Simulation summary

HNEtMe adsorbed on bare Si(100), with buckled dimers (p(2×2)), molecular adsorption, coverage 0.85 nm⁻² | r²SCAN+rVV10 | net Bader charge of the adsorbate -0.04 e | vacuum-level change caused by the adsorbate -1.09 eV
C2H5/PtSi(011), Si-terminated, axes b < a < c | rev-vdW-DF2 | net Bader charge of the adsorbate -0.60 e | adsorption-induced work function change at a coverage of one adsorbate per 1.58 nm² -0.22 eV | highest harmonic vibrational frequency of the adsorbate 3001 cm⁻¹
(benzene)(1,3-cyclohexadiene)ruthenium adsorbed on diamond(100)-(2×1), with one H on each dimer atom, molecular adsorption, coverage 0.99 nm⁻² | r²SCAN+rVV10 | net Bader charge of the adsorbate -0.01 e | vacuum-level change caused by the adsorbate -0.14 eV
MoBr3 adsorbed on Br-precovered Mo(110) with 5.3 Br atoms per nm², periodic surface cell of 1.12 square nanometres | rev-vdW-DF2 | net Bader charge of the adsorbate -0.86 e | ΔΦ_ads 0.63 eV | highest harmonic vibrational frequency of the adsorbate 260 cm⁻¹